Calculated properties

BaHoCo4O7 [Cmc21] by PBE+U → lattice constant a 6.395 Å, lattice constant b 10.99 Å, lattice constant c 10.33 Å
MoTe₂, sheet, in-plane εxx = εyy = +2.4% by rSCAN → electron affinity 4.29 eV
ScSbSe2Te, sheet, +2% biaxial strain in its plane by rSCAN → energy relative to the unstrained cell 6.675 meV/atom, mean in-plane stress, positive in tension 1.838 N/m
Sc₂Ge₂S₅, sheet by LAK → computed smallest direct gap 1.574 eV
Ga₃Te₂S [P3m1], P3m1 configuration, 33% heteroatomic pairs by DFT (r2SCAN) (remark: doubtful: a label or description may not fit the structure that was computed) → density of states within about 0.4 eV of the Fermi level 0.391 states/eV per atom, energy relative to the P-3m1 order with 33% unlike pairs 0.010 meV/atom
Ni₃Ga₂Sn₂ [Cm] by MACE-MPA-0 (machine-learned potential) (remark: without LO-TO splitting) → top optical phonon 236 cm⁻¹
SrNi₂Al₉ [P6/mmm] by DFT-PBE → computed gap between filled and empty bands at the mesh's k-points, which can be wider than the band gap (0 if under 0.1 eV) 0.00 eV
GaAs [P6₃/mmc] by DFT-PBE (remark: doubtful: it includes the strain energy of another functional's geometry) → energy relative to the zinc blende structure 357.0 meV/atom
TiSiC2 [P3m1], -0.75% biaxial strain in the (0001) plane by DFT-PBEsol (remark: doubtful) → static permittivity 23.3
SrAl₂HfO₆ [Imm2], under uniaxial strain of -1.5% in the [100] direction by DFT-PBE → lattice constant a 5.304 Å, lattice constant b 7.562 Å, lattice constant c 5.276 Å, density 6.530 g/cm³, mean distance to the nearest neighbour 1.973 Å, shortest distance from Sr to its first shell of neighbours 2.316 Å
ordered AlIn₀.₅Ga₀.₅O₃ [P3̄m1] by DFT (LDA) → energy of formation -2.73 eV per atom
TiFe₃B₄ [Pm] by DFT-PBE → density of states within about 0.2 eV of the Fermi level 0.602 states/eV per atom, spin polarisation near the Fermi level -22.57 %, largest spin moment on one atom 1.756 μB
CuTi₄AlSe₈ [F4̄3m] by hybrid DFT (HSE06) → net moment 0.28 μB per atom
ordered Sc₀.₅In₀.₅N [P3m1] by GW (G₀W₀@PBE) → computed smallest direct gap 2.020 eV
MnFeCo₆ [P4/mmm] by DFT-PBE → density of states within about 0.2 eV of the Fermi level 1.458 states/eV per atom, spin polarisation near the Fermi level -13.92 %, largest spin moment on one atom 2.550 μB
Si3C [P3m1], +0.8% biaxial strain in the (0001) plane by SevenNet-0 (machine-learned potential) (remark: doubtful: it relaxed to a cell whose proportions differ from the given one's by over 8%) → energy relative to the unstrained cell 0.396 meV/atom, mean in-plane stress, positive in tension 0.584 GPa